First-principles data

compound; case; theory; remark; core-level Ru 3d5/2 binding energy (from the Fermi level, calibrated to one measured line) [eV]; core-level Ru 3d5/2 binding-energy shift (relative to the substrate's own line) [eV]
clean Ru(0001); "surface Ru atom (bonded to 9 Ru, and to Cl of the adsorbate; level with the adsorbate-free surface's top heavy atom; one of 3 alike) beside reacted HCl (split into Cl (on Ru) and H (on Ru)), coverage 0.99 per nm²"; PBEsol ΔSCF on r2SCAN+rVV10 geometries; other products may be lower; 279.77; -0.22